First-principles data

## GdNiAs in P63/mmc, on the lattice of LaNiAs
OFR2 results
mean density of states in a window of roughly ±0.2 eV centred on EF: 0.432 states/eV per atom
spin polarization near the Fermi level: 29.68 %
maximum atom-resolved spin moment: 6.702 μB